DFT results

- face-centered cubic hafnium: DFT-PBEsol unit-cell edge length a 4.410 Å, ρ_calc 13.82 g/cc, ⟨d_NN⟩ 3.118 Å, average bond length from Hf to its 12 closest atoms 3.118 Å; vs expt.: Hf (hexagonal, P63/mmc): density = 13.31 g/cm³ (298 K)